DFT results

- C4H6N2Te2Ge in Pmmn, at 3 gigapascals: rVV10 softest optical mode frequency at q = 0 (negative if unstable) 30.62 cm-1
- SiCl3 in R-3, at 1.5 gigapascals: rev-vdW-DF2 median optical transition energy E_med 9.153 eV
- half-Heusler InLiSi: MACE-MPA-0 (machine-learned potential) polycrystalline shear modulus in the Voigt-Reuss-Hill approximation 27.15 GPa, E_Hill 69.33 GPa, elastic stiffness c11 84.27 GPa, elastic stiffness c12 35.44 GPa, elastic stiffness c44 29.15 GPa, Poisson's ratio νH in the Hill approximation 0.277
- TiHfGe in P4/nmm, (110)-plane biaxial strain: +1%: GGA-PBEsol mean density of states in a window of roughly ±0.2 eV centred on EF 0.793 states/eV per atom, elastic strain energy 3.250 meV per atom, direction-averaged in-plane stress σip (positive for tension) 3.092 GPa
- AgSrTeBr in P4/nmm: PBEsol+D3(BJ) harmonic mean of the directional hole effective masses 0.741 m0
- WPt3 in Pm-3n: PET-OMat-S (machine-learned potential) (remark: doubtful: the cell is unstable against strain in DFT) elastic stiffness c11 511.4 GPa, elastic stiffness c12 132.4 GPa, elastic stiffness c44 -15.20 GPa
- Ga2In2Au7 in C2/m: GGA-PBEsol mean atomic volume 19.4 A^3/atom
- SrMnIrAs2 in F222: GGA-PBEsol maximum first-shell bond length around iridium 2.437 Å
- Nb2MoNi in P4/mmm: r²SCAN ρ 9.095 g/cm^3, average nearest-neighbor distance ⟨dNN⟩ 2.717 Å, length of lattice vector a 3.220 Å, unit-cell edge length c 5.993 Å, ⟨d⟩ from the Ni site to its 14 NNs 2.896 Å
- Hf4CN3 in Cmmm: r²SCAN mean atomic volume 11.7 A^3/atom
- ScLa2O2 in I4/mmm: HSE heat of formation -2.08 eV/atom
- GaAuSc in P-6m2: OFR2 mean density of states in a window of roughly ±0.2 eV centred on EF 0.579 states/eV per atom, mean Fermi speed 4.786 10⁵ m/s